First-principles data

Task: estimate the CCSD(T)//ωB97X-D3(BJ) result for gaseous CHFClI (name: chlorofluoroiodomethane) (remark: not checked against measurements; not a one-electron transition, so may not be a spectrum's first strong band).
Answer: anion vertical detachment energy (the anion is in loosely held pieces) 3.39 eV

Task: estimate the r²SCAN-D4//ωB97X-D3(BJ) result for gaseous (CH2SiCl2)2 (name: 1,1,3,3-tetrachloro-1,3-disilacyclobutane) (remark: not checked against measurements).
Answer: anion vertical detachment energy 2.82 eV

Q: What does ωB97M-V//ωB97X-D3(BJ) give for gaseous CrO2Br (name: bromodioxochromium) (remark: not checked against measurements; spin-contaminated)?
A: The anion vertical detachment energy is 4.09 eV.

Task: estimate the PBE0-D3(BJ)//ωB97X-D3(BJ) result for gaseous MoO(OH)2 (name: dihydroxooxomolybdenum) (remark: not checked against measurements).
Answer: anion vertical detachment energy 1.35 eV

Q: What does r²SCAN-D4//ωB97X-D3(BJ) give for gaseous GeH2MeCl (name: chloro(methyl)germane) (remark: not checked against measurements; the ion is at best metastable)?
A: The anion vertical detachment energy is 2.12 eV.

Q: What does B2GP-PLYP-D3(BJ)//ωB97X-D3(BJ) give for gaseous NiHF (name: fluorohydridonickel) (remark: not checked against measurements; spin-contaminated; an electronic state is unsure)?
A: The anion vertical detachment energy is 2.23 eV.

Task: estimate the r²SCAN-D4//ωB97X-D3(BJ) result for gaseous Co(CO)(NO)(OH2) (name: aqua(carbonyl)(nitrosyl)cobalt) (remark: not checked against measurements; not a one-electron transition, so may not be a spectrum's first strong band).
Answer: anion vertical detachment energy (the anion is in loosely held pieces) 2.48 eV

Task: estimate the r²SCAN-D4//ωB97X-D3(BJ) result for gaseous Ir(thd) (name: (2,2,6,6-tetramethyl-3,5-heptanedionato)iridium) (remark: not checked against measurements; a ground state's spin is unsure; lacks the spin-orbit correction).
Answer: anion vertical detachment energy 1.32 eV